Computed values

When an O atom (bonded to 1 In, 1 Ga and 1 Zn; 3.46 Å from the defect) at an O vacancy (charge 0; the missing O was bonded to 2 Ga and 1 Zn; nearest metals Ga at 1.6 Å, Zn at 1.6 Å, Ga at 1.7 Å, Zn at 3.1 Å and In at 3.3 Å) in am-InGaZnO$_4$ is calculated with HSE06 on r2SCAN geometries (remark: such values missed their lab check; a learned potential made the glass), the quadrupole coupling C_Q of ¹⁷O is 4.30 MHz.